DFT results

monoclinic RbH2PO4 (P21/m)
functional: r²SCAN+rVV10
depth of the polar well: 0.0 meV per atom
barrier to reversing the polarisation: 0.0 meV per atom

trigonal CuLi₃Br₃Cl (P3m1, #156)
functional: r²SCAN, an upper bound
depth of the polar well: 34.4 meV per atom
barrier to reversing the polarisation: 34.4 meV per atom